Calculated properties

crystal, theory, host-metal activation energy in the covered boundary [eV], segregation energy ΔE_seg [eV]
0.17% Nb-doped Cu with 60 nm grains and Σ5(310) GBs, DFT (PBE), 1.41, -1.40